{"compound": "Ba2LaYS4", "space_group": "P2/m", "method": "r2SCAN+rVV10", "plasma frequency [eV]": 4.07, "rms Fermi velocity [×10⁵ m/s]": 6.78, "resistivity times mean free path [×10⁻¹⁶ Ω m²]": 20.9, "lowest plasma frequency [eV]": 3.98, "highest plasma frequency [eV]": 4.21, "resistivity times mean free path along best axis [×10⁻¹⁶ Ω m²]": 19.6}
{"compound": "full-Heusler LiRhGa2", "method": "r2SCAN", "plasma frequency [eV]": 7.58, "rms Fermi velocity [×10⁵ m/s]": 9.31, "resistivity times mean free path [×10⁻¹⁶ Ω m²]": 8.17}
{"compound": "Tl2AgPbBr6", "space_group": "No. 14", "method": "r2SCAN+rVV10", "plasma frequency [eV]": 1.75, "rms Fermi velocity [×10⁵ m/s]": 3.98, "resistivity times mean free path [×10⁻¹⁶ Ω m²]": 65.5, "lowest plasma frequency [eV]": 1.34, "highest plasma frequency [eV]": 2.02, "resistivity times mean free path along best axis [×10⁻¹⁶ Ω m²]": 56.0}
{"compound": "CaPdAuGe", "space_group": "No. 129", "method": "r2SCAN", "plasma frequency [eV]": 4.58, "rms Fermi velocity [×10⁵ m/s]": 6.11, "resistivity times mean free path [×10⁻¹⁶ Ω m²]": 15.1, "lowest plasma frequency [eV]": 4.26, "highest plasma frequency [eV]": 5.16, "resistivity times mean free path along best axis [×10⁻¹⁶ Ω m²]": 13.7}
{"compound": "Zr8C3N2", "space_group": "No. 12", "method": "r2SCAN", "plasma frequency [eV]": 2.73, "rms Fermi velocity [×10⁵ m/s]": 3.57, "resistivity times mean free path [×10⁻¹⁶ Ω m²]": 24.9, "lowest plasma frequency [eV]": 1.91, "highest plasma frequency [eV]": 3.30, "resistivity times mean free path along best axis [×10⁻¹⁶ Ω m²]": 17.7}
{"compound": "C15 YIr2", "space_group": "No. 227", "method": "r2SCAN", "plasma frequency [eV]": 2.44, "rms Fermi velocity [×10⁵ m/s]": 2.80, "resistivity times mean free path [×10⁻¹⁶ Ω m²]": 26.2}
{"compound": "CuAgAu2", "space_group": "No. 123", "method": "r2SCAN", "plasma frequency [eV]": 7.96, "rms Fermi velocity [×10⁵ m/s]": 12.1, "resistivity times mean free path [×10⁻¹⁶ Ω m²]": 9.84, "lowest plasma frequency [eV]": 7.76, "highest plasma frequency [eV]": 8.07, "resistivity times mean free path along best axis [×10⁻¹⁶ Ω m²]": 9.48}
{"compound": "TiMo2Se2S4", "space_group": "No. 156", "method": "r2SCAN+rVV10", "plasma frequency [eV]": 0.35, "rms Fermi velocity [×10⁵ m/s]": 1.59, "resistivity times mean free path [×10⁻¹⁶ Ω m²]": 720, "lowest plasma frequency [eV]": 0.20, "highest plasma frequency [eV]": 0.40, "resistivity times mean free path along best axis [×10⁻¹⁶ Ω m²]": 550}